Simulation summary

Q: What does ωB97M(2) with measured sublimation enthalpies and rev-vdW-DF2's formation energy of the solid give for the reaction CoCp2(g) + 10/3 SiH2Cl2(g) → CoSi2(s) + 2/3 CpH(g) + 4/3 SiHCl3(g) + 10/3 C2H2(g) + H2(g) + 8/3 HCl(g) (remark: the same calculation in ωB97M-V missed its lab check)?
A: The reaction enthalpy at 298 K is 7.43 eV.